formula  space group  system  method  remark  result
argutite (germania)  -  defect pair of an aluminum dopant on a germanium site and an aluminum dopant on a germanium site, charge-state-specific ground-state geometry  HSEsol  the pair may not be bound; not checked against measurements  transition level above valence band (-1/-2) 0.79 eV; pressure coefficient of the transition level's height above the valence band (-1/-2) 4 meV/GPa; pressure coefficient of the transition level's depth below the conduction band (-1/-2) 48 meV/GPa
rutile TiO₂ with 2 Ti replaced by Zn and 4 by Ta in a supercell of 12 formula units  -  lowest arrangement found, stress-free, space group Cmmm, the ideal rutile cell's axes a ≤ b  PBEsol on r2SCAN+rVV10 geometries  this method missed its lab check  optical permittivity along a 6.45; optical permittivity along b 6.45; optical permittivity along c 6.93
SiC  P63mc  Mg on Si's site at the threading edge (a-type) dislocation, 4H polytype, Burgers vector 1/3⟨11-20⟩, line along [0001], glide plane (1-100), lowest core structure found, one defect per 10.1 Å of line  r2SCAN  this method missed its lab check in Si; may not be converged with the cell's size; a better reconstructed core would probably bind less  binding energy to the dislocation (positive if they attract, Fermi level 0.69 eV above the valence band) 4.15 eV; binding energy to the dislocation (positive if they attract, Fermi level 1.38 eV above the valence band) 2.94 eV
amorphous gallium-zinc oxide (1:1 Ga:Zn)  -  O atom (bonded to 2 Ga and 2 Zn; 3.03 Å from the defect) at an O vacancy holding one H (charge +1; as H on metal; the missing O was bonded to 1 Ga and 2 Zn; nearest metals Zn at 1.6 Å, Zn at 1.9 Å, Ga at 2.8 Å, Ga at 3.2 Å and Ga at 3.4 Å)  LAK on r2SCAN geometries  such values missed their lab check; a learned potential made the glass; includes a lasting rearrangement of the glass; the sign means little, as η is near 1  quadrupole coupling C_Q of ¹⁷O 2.91 MHz
regular Si-O bond near the SiO₂/Si(001) interface  -  0.5 Å into the Si from interface 1, total charge 0, reaction: Si-O + H2O → Si-OH + H-O  RPBE + transition-state theory with a kT/h prefactor  one path at one site in one model; not checked against measurements  log10 of the zero-point-corrected forward rate per second (at 125 °C) -3.5; log10 of the zero-point-corrected forward rate per second (at 400 °C) 3.4; log10 of the zero-point-corrected reverse rate per second (at 125 °C) 6.2; log10 of the zero-point-corrected reverse rate per second (at 400 °C) 9.2
rock salt AlN with Mg on 12.5% of the cation sites and W on 4.17% of the cation sites  -  stress-free, one quasi-random Al40Mg6W2N48 cell  r2SCAN+rVV10  -  effective coordination number of N 5.8; mean bond length of N 2.036 Å
adsorbate-free Ta(110)  -  surface Ta atom (bonded to 10 Ta, and to O of the adsorbate; 0.1 Å above the adsorbate-free surface's top heavy atom; one of 3 alike) beside reacted CO2 (split into CO (on Ta) and O (on Ta)), adsorption density 0.81 nm⁻²  RPBE ΔSCF on r2SCAN+rVV10 geometries  other products may be lower  core-level Ta 4f7/2 binding energy (from the Fermi level, calibrated to one measured line) 22.19 eV; core-level Ta 4f7/2 binding-energy shift (relative to the substrate's own line) 0.62 eV
third transition state along the aqueous fluorine anion (F⁻) etching pathway of SiGe, modeled as Si-Ge bond cleavage in the Si(OH)₃-Ge(SiH₃)₃ cluster  -  3 further explicit waters, etchant at 1 mol/L, associative path; at this point: H transfer  ωB97M-V/SMD//B3LYP-D4  -  intrinsic atomic orbital charge on the central Si 1.95 e; intrinsic atomic orbital charge on the leaving Ge -0.40 e
amorphous In-Ga-Zn oxide (In:Ga:Zn = 3:2:1)  -  O atom (neighbours Zn at 1.86 Å (which has 4 O), In at 2.07 Å (5 O), In at 2.09 Å (5 O); 1.98 Å from the defect) at an O vacancy (charge +2; the missing O was bonded to 2 In, 1 Ga and 1 Zn; nearest metals In at 2.5 Å, Zn at 2.5 Å, In at 2.6 Å, Ga at 3.1 Å and Ga at 3.1 Å)  HSE06 ΔSCF on r2SCAN geometries  not checked against measurements; a learned potential made the glass; without the cell's charged background, about 0.2 eV higher per unit of positive charge  core-level O 1s binding-energy shift (relative to its element's mean in the defect-free film) -0.31 eV
adsorbate-free Al(111)  -  Cl atom (in Cl4Ta; bonded to Ta; one of 2 alike) of the adsorbed product of the step TaCl5 → TaCl4* + Cl*, adsorption density 0.91 nm⁻²  PBEsol ΔSCF on r2SCAN+rVV10 geometries  not checked against measurements; the product may have lower forms  core-level Cl 2p3/2 binding-energy shift (relative to Cl bonded to Ta in gaseous TaCl5, a mean over 5 such atoms, after adding the adsorbate-free surface's work function) -3.34 eV
amorphous InGaZnO_x (In/Ga/Zn molar ratio 1/4/1)  -  O atom (bonded to 2 Ga and 1 Zn; 2.70 Å from the defect) at an O vacancy (charge +2; the missing O was bonded to 1 Ga and 2 Zn; nearest metals Ga at 2.2 Å, Zn at 2.4 Å, Zn at 2.6 Å, Ga at 3.2 Å and Ga at 3.5 Å)  r2SCAN  such values missed their lab check; a learned potential made the glass; includes a lasting rearrangement of the glass  quadrupole coupling C_Q of ¹⁷O 5.10 MHz; field-gradient asymmetry η 0.58
cubic yttria  -  nitrogen dopant on an oxygen site, total magnetization (μB): 2 for q = +3, 1 for q = +2  r2SCAN  it has rearranged away from the named sites; one charge is never the lowest (negative U); from an extrapolated curve; such values missed their lab check  relaxation energy (charge +3, from the geometry of charge +2) 1.05 eV; Huang Rhys factor (charge +3, from the geometry of charge +2) 25
amorphous SiO2 with 4.1 OH per nm²  -  reaction O-H* + SiMe(NMe2)3 → O-SiMe(NMe2)2* + HNMe2 (first ligand exchange), 1.45 nm² cell  transition-state theory on HSE06-D3(BJ)//r2SCAN+rVV10 with a ωB97M-V cluster correction  r2SCAN+rVV10 missed its lab check on barriers; one patch of a glass that a learned potential made  log10 of the rate constant of crossing the barrier in s⁻¹ (from the adsorbed state, 100 °C) -0.1; log10 of the rate constant of crossing the barrier in s⁻¹ (from the adsorbed state, 200 °C) 2.7; log10 of the rate constant of crossing the barrier in s⁻¹ (from the adsorbed state, 300 °C) 4.5; log10 of the rate constant of crossing the barrier in s⁻¹ (from the adsorbed state, 400 °C) 5.7
oxygen vacancy in amorphous mixed Sn–Zn oxide, metal ratio Sn:Zn = 1:1  -  average over 3 sites with 1 Sn + 2 Zn around the O site, EF at the CBM, relative to ½O₂  HSE06  a learned potential made the glass; not checked against measurements; some of its traps are shallow in r2SCAN, and may ionise in a larger cell  formation energy (charge 0) 2.89 eV
wurtzite beryllium oxide  -  fluorine dopant on an oxygen site, total magnetic moment 1 μB for q = -2 and 0 μB for q = -3, metastable configuration at q = -2  HISS  it has rearranged away from the named sites; one charge is never the lowest (negative U); one vibration describes it poorly; such barriers missed their lab check, and real ones can be far lower  classical capture barrier from the configuration-coordinate curves (electron capture at charge -2) 0.05 eV; Marcus capture barrier (electron capture at charge -2) 0.02 eV
wurtzite aluminum nitride  P6₃mc  defect pair of a titanium dopant on an aluminum site and a zirconium dopant on an aluminum site, defect charge of -2  r2SCAN  such values missed their lab check  initial-state N 1s binding-energy shift from the perfect crystal (one atom 1.6 Å from the defect's centre) -1.93 eV; initial-state N 1s binding-energy shift from the perfect crystal (one atom 2.0 Å from the defect's centre) -1.05 eV; initial-state N 1s binding-energy shift from the perfect crystal (mean over 2 atoms 2.8 Å from the defect's centre) -1.50 eV; initial-state N 1s binding-energy shift from the perfect crystal (one atom 2.9 Å from the defect's centre) -1.19 eV; initial-state N 1s binding-energy shift from the perfect crystal (one atom 3.0 Å from the defect's centre) -1.19 eV; initial-state N 1s binding-energy shift from the perfect crystal (one atom 3.6 Å from the defect's centre) -1.27 eV
dissociation of adsorbed (CH₃)₂NNH₂ into adsorbed CH₃N(CH₂)NH₂ and H on Ni(111)  -  -  harmonic transition-state theory on RPBE//rev-vdW-DF2  -  log10 of the forward rate constant in s⁻¹ (200 °C) 6.3; log10 of the forward rate constant in s⁻¹ (300 °C) 7.5; log10 of the forward rate constant in s⁻¹ (400 °C) 8.4; log10 of the backward rate constant in s⁻¹ (300 °C, per site at unit coverages) 8.0; log10 of the reaction probability per collision from the gas (300 °C) -9.4
ferroelectric LiNbO3  R3c  vanadium (V, which isn't a vacancy) on Li's site  HSE06  less sure for a partly filled d or f shell; the host's gap is unsure; this method missed its lab check  transition level above valence band (+1/-1) 4.73 eV; transition level below conduction band (+1/-1) 0.40 eV; transition level above valence band (-1/-2) 4.79 eV; transition level below conduction band (-1/-2) 0.34 eV
diffusion of O along the (10-12)[1-210] symmetric tilt GB in hcp Ti  -  -  RPBE  the same calculation in r2SCAN missed its lab check; not relaxed in its magnetic state  energy of the interstitial O above the most stable state of O there 0.00 eV
Ti5Si3  P63/mcm  O at a vacancy of Si near Si on Ti's site, replacing one 4d Ti atom  PBEsol + defect scattering theory  not checked against measurements; only the initial slope, as a whole at.% may add far less; probably only metastable against splitting into two defects  residual resistivity in the dilute limit (averaged over directions) 115 μΩ cm per at.%
amorphous InGaZnO_x (In/Ga/Zn molar ratio 1/3/6)  -  Ga atom (bonded to 5 O at 1.90 to 1.98 Å), non-defective cell, melt-quench realization 6  r2SCAN with semicore states  such values missed their lab check; a learned potential made the glass  quadrupole coupling C_Q of ⁷¹Ga 8.3 MHz
amorphous indium-zinc oxide (1:3 In:Zn)  -  metal with a share of the trapped electrons at an O vacancy (charge 0)  r2SCAN  such values missed their lab check, which had only other elements; a learned potential made the glass; most sites may ionize in a larger cell; some sites include a lasting rearrangement of the glass  size of the quadrupole coupling C_Q of ¹¹⁵In (mean over 23 sites where that is In) 208 MHz; size of the quadrupole coupling C_Q of ¹¹⁵In (lowest of 23 sites where that is In) 109 MHz; size of the quadrupole coupling C_Q of ¹¹⁵In (highest of 23 sites where that is In) 295 MHz; scatter (1σ) of the size of the quadrupole coupling C_Q of ¹¹⁵In (over 23 sites where that is In) 51 MHz; size of the quadrupole coupling C_Q of ¹¹⁵In (mean over the 3 sites where it's bonded to 3 O) 262 MHz; size of the quadrupole coupling C_Q of ¹¹⁵In (mean over the 15 sites where it's bonded to 4 O) 196 MHz
F diffusion along the Ir Σ5(001) twist GB (fcc)  -  -  RPBE  the same calculation in r2SCAN missed its lab check  energy of the substitutional F above the most stable state of F there 0.00 eV; energy of the pair of substitutional F and a vacancy on Ir sites above the most stable state of F there 0.23 eV; energy of the interstitial F above the most stable state of F there 1.10 eV
SiO₂/Si₀.₇₅Ge₀.₂₅(110) strained to Si  -  Si dangling bond (backed by three Si, a centre of the Pb family) near the interface, 0.7 Å into the Si0.75Ge0.25 from interface 2, total charge -1, reaction: Si-H + H in a bond of the channel → bare Si + H2  r2SCAN + harmonic transition-state theory  one path at one site in one model; the bonds that change differ from those named; a lower spin state wasn't relaxed; only H's modes are counted; no tunnelling; the same calculation in HSE06 missed its lab check  kinetic isotope effect on the forward rate, hydrogen over deuterium (at 125 °C) 1.3; kinetic isotope effect on the forward rate, hydrogen over deuterium (at 400 °C) 1.2; kinetic isotope effect on the reverse rate, hydrogen over deuterium (at 125 °C) 1.7; kinetic isotope effect on the reverse rate, hydrogen over deuterium (at 400 °C) 1.6